DFT results

Ti2PBi [P63/mmc], (11-20) surface, 9.1 Å film | r2SCAN meta-GGA | surface energy γ 1.4 J m-2
Mg-Y-Au compound Mg$_3$Y$_2$Au$_4$ [P-3m1], (11-20) surface, 9.5 Å film | r2SCAN+SOC (remark: doubtful: it includes the strain energy of another functional's geometry) | surface energy γ 1.1 J m-2
strontium indium aluminum germanide (SrInAlGe$_2$) [P3m1], (11-20) surface, 6.5 Å film | PBEsol+D3 (remark: doubtful: it includes the strain energy of another functional's geometry) | surface energy γ 0.9 J m-2
Fe-Ir-Zn compound Fe$_2$Ir$_3$Zn [P4/mmm], (101) surface, 10.4 Å film | HSE06 hybrid DFT (remark: doubtful: it includes the strain energy of another functional's geometry) | surface energy γ 2.2 J m-2
Ti-Ir compound TiIr [Cmcm], (010) surface, 4.1 Å film | HSE06 hybrid DFT (remark: doubtful: it includes the strain energy of another functional's geometry) | surface energy γ 2.5 J m-2
Nb-W-Mo compound NbW$_2$Mo$_4$ [Fmmm], (100) surface, 6.3 Å film | GGA-PBEsol | surface energy γ 3.7 J m-2
MgIn2Po4 [I-42m], (101) surface, 5.7 Å film | GGA-PBEsol | surface energy γ 0.2 J m-2
rock-salt ThC, (001) surface, 5.3 Å film | r2SCAN meta-GGA | surface energy γ 0.8 J m-2
Mg-Sc-Zr compound MgSc$_4$Zr [P4/mmm], (101) surface, 12.4 Å film | GGA-PBEsol | surface energy γ 1.4 J m-2
Sr-Pd-Cu compound Sr$_3$PdCu [P2$_1$/m], (100) surface, 14.1 Å film | GGA-PBEsol | surface energy γ 0.5 J m-2
Ag-Cu compound AgCu$_5$ [Amm2], (110) surface, 4.4 Å film | GGA-PBEsol | surface energy γ 1.6 J m-2
magnesium ruthenium cobalt silicide (MgRuCoSi) [F-43m], (110) surface, 12.3 Å film | HISS (remark: doubtful: it includes the strain energy of another functional's geometry) | surface energy γ 2.2 J m-2
Ta-W compound Ta$_4$W$_5$ [P-3m1], (10-10) surface, 3.9 Å film | EAM (force field) | surface energy γ 2.7 J m-2
Ta-Nb-Mo-Mn compound TaNbMoMn [P4mm], (110) surface, 13.2 Å film | WC (remark: doubtful: it includes the strain energy of another functional's geometry) | surface energy γ 2.8 J m-2
calcium vanadium boride (CaVB$_4$) [P6/mmm], (11-20) surface, 4.5 Å film | PET-MAD-S 1.6 (machine-learned potential) | surface energy γ 2.4 J m-2
silver manganese selenide (AgMnSe$_2$) [P-3m1], (10-10) surface, 13.0 Å film | GGA-PBEsol | surface energy γ 0.5 J m-2